First-principles data

crystal; space group; case; method; remark; result
Hg2MgSe2S; Cmc21, orthorhombic; sodium at an interstitial site (Na_i); r2SCAN+rVV10; may include the filling of a band; "binding energy Eb of one inserted Na atom 0.73 eV; single-Na insertion potential 0.73 V"
NbMgLa2O6; P21/c, monoclinic; sodium at an interstitial site (Na_i); r²SCAN; -; "binding energy Eb of one inserted Na atom -3.60 eV; single-Na insertion potential -3.60 V; excess volume of the cell with one added Na atom over the pristine cell 16.3 Å^3; change in total magnetic moment of the cell on adding one Na atom -1 Bohr magnetons"
ScWN3; R3c; interstitial Na; r²SCAN; may include the filling of a band; "binding energy Eb of one inserted Na atom -2.04 eV; single-Na insertion potential -2.04 V"
Ga2V3C; P4132, cubic; sodium at an interstitial site (Na_i); r²SCAN; -; "binding energy Eb of one inserted Na atom -8.21 eV; single-Na insertion potential -8.21 V; excess volume of the cell with one added Na atom over the pristine cell 21.4 Å^3; change in total magnetic moment of the cell on adding one Na atom 1.24 Bohr magnetons"
Al4In2O9; P-3c1, trigonal; sodium at an interstitial site (Na_i); r²SCAN; with one Al atom pushed out of its site, may include the filling of a band, with the framework broken; binding energy Eb of one inserted Na atom -2.87 eV